Calculated properties

r2SCAN+U+rVV10 gives AgNiCl4 [P2/m, monoclinic] a magnetization M of 0.00 Bohr magnetons per atom.

r2SCAN+D4 gives TaTeSe [Pmma, orthorhombic] a magnetization M of 0.00 Bohr magnetons per atom.